Calculated properties

crystal & space group & case & functional & CBM depth below vacuum [eV] \\
\hline
trigonal ordered Cd$_{0.5}$Zn$_{0.5}$S(11$\bar{2}$0) surface & #156 & 5.9 Å thick & PBE+D3 & 3.86 \\